Simulation summary

In₂IrSm (Cmcm), species: H2S by DFT-r2SCAN => energy released on H₂S uptake 3.88 eV per molecule, H₂S uptake by weight in the first reaction step 1.5 %
In₂Pt₃ (P6₃/mmc), species: H2S by DFT-r2SCAN => energy released on H₂S uptake 0.42 eV per molecule, H₂S uptake by weight in the first reaction step 25.1 %